First-principles data

a rhombohedral ordered Mg0.25Cd0.5Zn0.25S(11-20) slab (space group R3m, rhombohedral) (6.0 Å film) was studied in r²SCAN, where its surface formation energy equals 0.53 J m-2.

Within HISS, the neutral tin vacancy in trigonal Sn2PdZr6 (space group P31m, trigonal) (27-atom cell) is found to have a DOS within ~0.4 eV of E_F of 0.687 states/eV per atom.

An atomically thin sheet of rhombohedral Bi2S2Te (space group R-3m, rhombohedral) (2 layers) was studied in HSE06+D3, where its electron affinity χ equals 4.73 eV.

a monoclinic Zr3C2O(010) slab (space group C2/m, monoclinic) (4.9 Å film) was studied in HISS, where its DOS within ~0.2 eV of E_F equals 0.206 states/eV per atom.

The (001) surface of Sr2P (space group Fd-3m) (6.2 Å film) was studied in r2SCAN+D3(BJ), where its DOS within ~0.2 eV of E_F equals 0.793 states/eV per atom.

A magnesium-on-manganese substitution in tetragonal Mn2VNb (space group P4/mmm, tetragonal) (25% Mg) was studied in revTPSS, where its DOS within ~0.4 eV of E_F equals 0.747 states/eV per atom.

The neutral zirconium vacancy in monoclinic ZrBaSiO5 (space group C2/c, monoclinic) (32-atom cell) was studied in r2SCAN+D3(BJ), where its total spin moment per cell equals 4 μB and its largest local spin magnetic moment μ_spin equals 1.231 μB.

Within HSE, an orthorhombic IrTa(001) slab (space group Pmma, orthorhombic) (9.6 Å film) is found to have a DOS within ~0.4 eV of E_F of 0.618 states/eV per atom.